First-principles data

At the r2SCAN+rVV10 level, the reaction Zr(NMe2)4 → Zr(NMe2)3* + NMe2* (Zr(NMe2)4 = tetrakis(dimethylamido)zirconium) on bare TiN(100) (1.16 nm² cell) (remark: crowded by its periodic images) shows a Zr–N separation at the saddle point for the bond that breaks of 3.43 Å and a lower limit on the imaginary-mode wavenumber at the TS of 153 cm^-1.